formula & symmetry & system & functional & remark & result & observed \\
\hline
monoclinic lanthanum monosilicate & - & - & PBE0 & - & static dielectric constant κ 14 & - \\
V$_5$C$_2$ (31$\bar{1}$) & #15 & - & DFT (r2SCAN) & - & surface energy 3.1 J m-2 & - \\
V$_5$S$_8$ (pentavanadium octasulfide) & #12 & - & DFT (r2SCAN) & - & magnetic moment per atom 0.0 μB per atom & - \\
CaSn$_2$O$_3$ & #62 & - & r2SCAN+rVV10 & - & volumetric mass density 5.03 g/cm3; signed distance to the hull of all other phases (positive above) 114 meV per atom; cohesive energy (E$_{coh}$) 4.98 eV/atom & - \\
Sc$_3$RhO & #63 & - & DFT (r2SCAN) & - & cutoff MFP giving half of the total lattice thermal conductivity at 300 K by the BTE with the r2SCAN meta-GGA 9.7 nm; four-phonon scattering fraction for heat-carrying modes at 300 K from the Boltzmann transport equation with r2SCAN 6.6 %; lattice thermal conductivity enhancement on isotopic purification at 300 K (r2SCAN) 0.02 % & - \\
CdAl$_4$Sb$_4$S & #160 & - & Boltzmann equation in r2SCAN & - & proportion of κ$_L$ due to wave-like phonon tunnelling at 300 K (Boltzmann equation, r2SCAN) 0.47 %; r2SCAN anisotropy ratio (max/min) of the lattice thermal conductivity κ$_L$ at 300 K 1.9; κ$_{lat}$ along the lowest-conductivity axis (T = 300 K, r²SCAN) 7.91 W/mK; mean relative phonon linewidth at 300 K (r2SCAN) 0.6 %; average lattice thermal conductivity at 300 K from the Boltzmann transport equation with r2SCAN 12.66 W/mK & - \\
L10-ordered MnGa & - & - & r2SCAN+rVV10, for the best-conducting or the mean polarisation & above a zero of ε1 at 0.53 eV that is too damped to count & lowest plasmon resonance energy (max-conductivity or avg. polarization) 16.33 eV & - \\
ZrSnO$_4$ & #65 & - & hybrid DFT (HSE06) & - & magnetic moment per atom 0.0 μB per atom & - \\
Au$_2$SnF$_8$ & #2 & - & r2SCAN+rVV10 & - & magnetic moment per atom 0.0 μB per atom & - \\
Ag$_2$GeTe$_2$Se (100) & #36 & - & r2SCAN+rVV10 & - & surface energy 0.2 J m-2 & - \\
Sr3Ga2P4 & C2/c & bands: hse06, direction: slowest, kelvin: 600, field: 100, length: 50 & ensemble Monte Carlo (on r2SCAN's valleys corrected by HSE06) & with couplings borrowed from higher states & drift velocity of electrons at 100 kV/cm and 600 K, in the slowest direction 0.09 10⁷ cm/s; mean energy of electrons at 100 kV/cm and 600 K, in the slowest direction 0.139 eV; mean velocity of electrons over their first 50 nm at 100 kV/cm and 600 K, in the slowest direction 0.09 10⁷ cm/s; electron mobility along the field by Monte Carlo at 600 K, in the slowest direction 10 cm²/(V s) & - \\
Sr$_2$Ca(BO$_3$)$_2$ & #12 & - & DFT (r2SCAN) & - & ΔH$_f$ -3.1 eV/atom & - \\
Co$_4$Ru$_3$ (101) & #139 & - & DFT (r2SCAN) & - & surface energy 2.5 J m-2 & - \\
MgZnSe$_2$ & #115 & carriers: electrons & a model fitted to full electron-phonon transport (PBEsol, on bands fitted to HSE06's) & - & maximum n-type power factor (direction-averaged, from a model fitted to full matrix elements) 4.1 μW/(cm K²) & - \\
La$_3$SbO (310) & #221 & - & r2SCAN+rVV10 & - & surface energy 0.9 J m-2 & - \\
Ca$_2$BiVO$_6$ & #36 & - & r2SCAN+U & - & bulk modulus B$_0$ 69 GPa & - \\
Sc$_2$BiSb & #166 & - & r2SCAN, with independent particles & - & film extinction coefficient at 365 nm 2.57; index of refraction of the film at 365 nm 2.75 & - \\
YAlC & #63 & - & DFT (r2SCAN) & - & 300 K resistivity of 8-nm-wide square nanowires from r2SCAN, corrected for spin-orbit interaction where applicable 41.1 μΩ cm; electron Drude lifetime τ$_D$ at T = 300 K from r2SCAN, with spin–orbit correction if any 28.8 fs; phonon-limited resistivity at 77 K from the Ziman formula (r2SCAN, including any spin-orbit correction) 1.87 μΩ cm; ħω_p (r2SCAN, incl. any SOC correction) 2.77 eV; relative increase in electron-phonon resistivity with temperature at 300 K in r²SCAN (spin-orbit correction included, if any) 0.459 % per K; ρ$_{max}$/ρ$_{min}$ over crystal directions 2.29 & - \\
FePO$_4$ (ferric orthophosphate) & #74 & - & r2SCAN+U & - & ΔH$_f$ -2.2 eV/atom & FePO4 (phase not stated): formation enthalpy -299.6 kcal/mol (298 K) \\
calcite (calcium carbonate) & - & - & DFT (r2SCAN) & - & electronic dielectric constant 2.63; min ω$_{opt}$(Γ) 98 cm^-1; highest zone-centre vibrational frequency including the LO shift 1560 cm^-1; average frequency ω$_{avg}$ of the polar lattice vibrations 134 cm^-1 & electronic permittivity 2.182 (calcite, along c, extrapolated from visible refractive index, refractive index dispersion) \\
wolframite-type indium orthotantalate & - & - & hybrid DFT (HSE06) & - & κ$_{lat}$ (a axis, 300 K, HSE06 BTE) 12.06 W/mK; HSE06-BTE κ$_l$ ∥ b at 300 K 9.06 W/mK; κ$_L$ along c at 300 K (HSE06, phonon BTE) 15.34 W/mK; cutoff MFP giving half of the total lattice thermal conductivity at 300 K by the BTE with the HSE06 hybrid functional 46.6 nm; directionally averaged lattice thermal conductivity κ$_L$ of the isotopically pure crystal at 300 K from the HSE06 phonon BTE 12.17 W/mK; 4ph share of the total scattering rate of heat-carrying phonons at 300 K (HSE06 phonon BTE) 3.7 % & - \\
CaHf$_2$Ir$_3$ & #123 & - & DFT (r2SCAN) & - & elastic shear modulus 57 GPa & - \\
Tc$_2$Co & #63 & - & DFT (r2SCAN) & - & elastic shear modulus 117 GPa; Young's modulus 305 GPa & - \\
Cu$_3$MgV$_4$O$_{14}$ & #1 & - & Meep, on r2SCAN+U with the gap of HSE06 & - & ER of the wire-grid polarizer (WGP) at 248 nm 14.0 dB; 248 nm transmittance as a wire-grid polarizer 62 % & - \\
trirutile copper(II) tantalate & - & - & r2SCAN+U & - & ΔH$_f$ -2.6 eV/atom & - \\
Ca$_2$VO$_3$ & #164 & - & DFT (r2SCAN) & - & largest atom-resolved magnetic moment 2.15 Bohr magnetons; magnetisation μ$_{0M}$ 0.00 T; energy gain of the FM state over the most stable alternative spin configuration -135 meV per magnetic atom & - \\
MnO$_2$ (manganese(IV) oxide) & #87 & - & r2SCAN+U & - & volumetric mass density 4.27 g/cm3; signed distance to the hull of all other phases (positive above) 8 meV per atom & density 4.21 g/cm³ (α) \\
Ca3Mn2O7 & Cmc21 & temperature: 300, grain: 50, mass of: Ca, mass: 87.6 & Boltzmann equation in the hybrid HSE06, with Ca's mass set to 87.6 & - & average fractional linewidth Γ/ω at T = 300 K from the HSE06 phonon BTE with a fictitious mass for one atomic species 2.82 %; relative coherence contribution to the lattice thermal conductivity at 300 K (BTE, HSE06, mass of one element modified) 15.63 %; four-phonon scattering fraction for heat-carrying phonons at 300 K (BTE, HSE06, one element's mass changed) 9.3 %; phonon mean free path at 50% cumulative lattice thermal conductivity at 300 K (BTE, HSE06, one element's mass changed) 40.0 nm & - \\
K$_2$CdSnO$_4$ & #5 & - & r2SCAN+rVV10 & - & computed bandgap energy 2.2 eV & - \\
PrGaC & #12 & - & r2SCAN, with independent particles & - & film extinction coefficient at 193 nm 1.82; index of refraction of the film at 193 nm 1.57; film thickness required to reach an optical density of 3 at 193 nm 60 nm & - \\
ZrRhCu$_2$ & #139 & - & r2SCAN+rVV10 & - & volumetric mass density 9.32 g/cm3; signed distance to the hull of all other phases (positive above) 5 meV per atom; cohesive energy (E$_{coh}$) 5.44 eV/atom; density of states at the Fermi level 0.33 per eV per atom & - \\
calcite-type gallium orthoborate & - & - & Boltzmann equation in the hybrid HSE06 & - & wave-like tunneling fraction of κ$_L$ at 300 K from the Boltzmann transport equation with HSE06 2.57 %; max-to-min anisotropy ratio of the phonon thermal conductivity at 300 K from HSE06 BTE calculations 1.02; κ$_L$ along the lowest-κ direction at 300 K (HSE06, BTE) 15.52 W/mK; mean relative phonon linewidth at 300 K (HSE06) 1.2 %; Tr(κ$_{ph}$)/3 at 300 K at the HSE06 level 15.64 W/mK & - \\